First-principles data

Task: estimate the r2SCAN, averaged at 300 K result for BeGa2O4 in Fd-3m.
Answer: mean hole mass 3.50 mₑ

Task: estimate the HSE06 result for o-P2O5 (remark: without LO-TO splitting).
Answer: highest zone-center phonon frequency 1387 cm⁻¹

Q: What does r²SCAN give for orthorhombic PrGaO3?
A: The electronic permittivity is 4.52, the lowest optical vibration at Γ is 88 cm⁻¹, the highest vibration at Γ, with the longitudinal shift is 701 cm⁻¹ and the mean frequency of the polar vibrations is 230 cm⁻¹.

Task: estimate the r2SCAN+rVV10 result for KI3Cl2 in Cmcm (remark: without LO-TO splitting).
Answer: highest zone-center phonon frequency 252 cm⁻¹

Task: estimate the r2SCAN+rVV10 result for Au2BrCl in Pmma.
Answer: formation energy -0.20 eV per atom

Q: What does r²SCAN give for Ba3Sr2Ge3 in Fmmm?
A: The density is 4.64 g/cm³, the cohesive energy is 3.29 eV/atom and the states at Fermi level is 0.355 per eV per atom.

Q: What does rev-vdW-DF2 give for CaGa2Se2Br2 in P3m1?
A: The net magnetic moment is 0.00 μB per atom.

Task: estimate the rev-vdW-DF2 result for AcSbTe in I4/mmm.
Answer: net magnetic moment 0.00 μB per atom

Q: What does r²SCAN give for MgPd2In in Fm-3m?
A: The share of sunlight that a flat surface absorbs is 24 %, the plasmonic quality −ε1/ε2 at 633 nm is 2.22, the reflectance at 633 nm is 77 %, the transmittance of daylight through a film 10 nm thick is 61 %, the contrast of the reflectance between polarisations at 633 nm is 0 points and the ratio of the second-greatest to the greatest of the three principal plasma energies is 1.

Task: estimate the r²SCAN result for NaOH·H2O in Cc.
Answer: formation energy -1.26 eV per atom
Experimentally, NaOH(H2O) (Pbca) has a formation enthalpy of -732.7 kJ/mol (298 K).

Q: What does r²SCAN give for full-Heusler HoPd2Bi (remark: 4f levels left out)?
A: The calculated band gap is 0.00 eV.

Q: What does r2SCAN+D4 give for Ge2As2Te in Cmc21?
A: The formation energy is 0.01 eV per atom.